DFT results

enol H(hfac) adsorbate on a clean GaN(10-10) surface, coverage 1.01 per nm², intact / r2SCAN+rVV10 (remark: at best metastable, as a reacted form is lower in r2SCAN+rVV10) / minimum C-Ga distance between adsorbate C and surface Ga: 2.13 Å / minimum O-Ga distance between adsorbate O and surface Ga: 1.97 Å / minimum C-N distance between adsorbate C and surface N: 1.53 Å / minimum H-bond length, adsorbate O-H···N (H···acceptor distance): 1.52 Å